formula  symmetry  system  functional  remark  result
TiSi  Cmmm  (010) surface, 6.2 Å film  r2SCAN+rVV10  -  density of states N(E) averaged over approximately E_F ± 0.2 eV 0.699 states/eV per atom
Pt-Cu-Al compound PtCuAl  P3̄m1, No. 164  (112̄0) face, 6.4 Å thick layer  rev-vdW-DF2  doubtful  density of states N(E) averaged over approximately E_F ± 0.2 eV 0.438 states/eV per atom
GdB2  -  (11-20) film, about 8 Å thick, with Y for the outermost Gd  r2SCAN meta-GGA  -  density of states N(E) averaged over approximately E_F ± 0.2 eV 0.375 states/eV per atom; near-E_F spin polarization -26.45 %; max. atomic spin moment m_s 7.128 Bohr magnetons
Y-Pt-Zn compound Y₆PtZn₅  Cmmm, No. 65  (010) face, 14.9 Å thick layer  DFT (PBEsol)  -  density of states N(E) averaged over approximately E_F ± 0.2 eV 0.763 states/eV per atom
Ta-Cu-Zn compound TaCuZn₂  -  (110)-cut slab, about 8 Å thick, with cobalt in place of the outermost copper  WC  -  density of states N(E) averaged over approximately E_F ± 0.2 eV 0.720 states/eV per atom; near-E_F spin polarization -33.72 %; max. atomic spin moment m_s 1.274 Bohr magnetons
Sc3Ru2Pt  P4/mmm  (110) surface, 9.1 Å film  HSEsol  -  density of states N(E) averaged over approximately E_F ± 0.2 eV 0.567 states/eV per atom
Ag-Al compound AgAl  -  (100)-cut slab, approximately 9 Å thick, {110} in cubic notation, with indium replacing the outermost aluminum  DFT (PBEsol)  doubtful  density of states N(E) averaged over approximately E_F ± 0.2 eV 0.381 states/eV per atom
Sr-Ca compound Sr₃Ca₄  -  (101)-cut slab, approximately 9 Å thick, {710} in cubic notation, with yttrium replacing the outermost calcium  DFT (PBEsol)  -  density of states N(E) averaged over approximately E_F ± 0.2 eV 1.933 states/eV per atom
Zr-Ta-Ir compound ZrTaIr₂  P4/mmm, No. 123  (110) face, 4.2 Å thick layer  HSE12s  -  density of states N(E) averaged over approximately E_F ± 0.2 eV 0.707 states/eV per atom
Y5Ir2  -  (001) film, about 7 Å thick, with Cu for the outermost Ir  DFT (PBEsol)  -  density of states N(E) averaged over approximately E_F ± 0.2 eV 1.262 states/eV per atom
Y-Sc-Pt compound YScPt₂  Fm3̄m, No. 225  (110) face, 7.1 Å thick layer  optB88-vdW  -  density of states N(E) averaged over approximately E_F ± 0.2 eV 0.675 states/eV per atom
Ti-Pt compound TiPt₅  Cmmm, No. 65  -  r2SCAN meta-GGA  -  density of states N(E) averaged over approximately E_F ± 0.2 eV 0.780 states/eV per atom
Ta7Mo  R-3m  (11-20) surface, 4.6 Å film  DFT (PBEsol)  doubtful  density of states N(E) averaged over approximately E_F ± 0.2 eV 1.332 states/eV per atom
IrCo4Al5  P4/mmm  -  DFT-LDA  -  density of states N(E) averaged over approximately E_F ± 0.2 eV 0.449 states/eV per atom
Co₂TlSe₂ (cobalt thallium selenide)  I4/mmm, No. 139  (101) face, 10.9 Å thick layer  DFT (PBEsol)  -  density of states N(E) averaged over approximately E_F ± 0.2 eV 0.858 states/eV per atom; max. atomic spin moment m_s 0.000 Bohr magnetons
Cs2HgF6  Fm-3m  (110) surface, 9.6 Å film  DFT (PBEsol)  doubtful: the cells may be in different spin or electronic states, so their differences needn't come from the stated change  density of states N(E) averaged over approximately E_F ± 0.2 eV 1.117 states/eV per atom